- CsCl-type IrAl: DFT (r2SCAN) mean surface energy of the equilibrium shape 1.99 J/m², flatness of the equilibrium shape 1, elongation of the equilibrium shape 1, sphericity of the equilibrium shape 0.92, formation energy of a 5 nm particle -0.819 eV per atom